When BeMnTe2 (I-42d) is calculated with MACE-MPA-0 (machine-learned potential) (remark: not the ground state), the shear modulus (Hill average) is 23.01 GPa, the Young's modulus (Hill average) is 59.54 GPa, the elastic constant C11 is 74.13 GPa, the elastic constant C12 is 37.91 GPa, the elastic constant C13 is 37.18 GPa and the elastic constant C33 is 61.95 GPa.